- breaking of the Si-N bond by OH⁻(aq) in SiN_x modeled as the cluster SiF3-NHSi(NH2)3, 3 additional explicit H₂O, etchant at 1 mol L⁻¹, associative reaction path: ωB97M-V/SMD//B3LYP-D4 (remark: this method missed its lab check) ΔE(IM3, adduct) relative to separated reactants -108.3 kJ/mol, E_el(TS4, Si–N cleavage) − E_el(separated reactants) -106.9 kJ/mol, E_el(product complex) − E_el(separated reactants) -178.6 kJ/mol
- breaking of the Al-As bond in a cluster model of AlAs, Al(OH)2(H2O)-AsH2, on reaction with H3PO4 in the aqueous phase, with 3 extra explicit water molecules and 1 M etchant, route where the new group first attaches to the metal: ωB97M-V/SMD//B3LYP-D4 (remark: this method missed its lab check; includes the metal's uptake of water; the metal may hold too few waters) electronic reaction energy from the separated reactants to the third intermediate, bond whole, new non-water group on the metal -140.3 kJ/mol, E_el(TS4, Al–As cleavage) − E_el(separated reactants) -135.2 kJ/mol, E_el(product complex) − E_el(separated reactants) -184.6 kJ/mol
- the aqueous cleavage of the Si-N bond of Si(OH)3-NHSiH3 (a cluster model of silicon nitride) by F⁻, 2 further explicit waters, etchant at 1 mol/L, associative path: ωB97M-V/SMD//B3LYP-D4 (remark: this method missed its lab check) ΔE(IM3, adduct) relative to separated reactants -31.4 kJ/mol, E_el(TS4, Si–N cleavage) − E_el(separated reactants) -28.3 kJ/mol, E_el(product complex) − E_el(separated reactants) -70.5 kJ/mol